Crystal, Symmetry, Functional, dE_g/dP [meV/GPa], Calculated dE_g/d ln V [eV], Calculated derivative of the smallest direct gap with respect to ln V [eV], Bulk modulus (K) [GPa], measured
K4Ti3S14, No. 15, r2SCAN meta-GGA, -62.1, 1.19, 1.19, 19.2, -
ZnSb2Te, R3m, r2SCAN+rVV10, -4.0, 0.13, -1.94, 33.2, -
tetragonal scheelite bismuth vanadium tetraoxide, -, r2SCAN meta-GGA, -25.1, 3.49, 2.96, 139, BiVO4 (C2/c): bulk modulus = 150 GPa
K2SiO2(NH2)2, No. 14, r2SCAN meta-GGA, 181, -5.40, -5.08, 29.8, -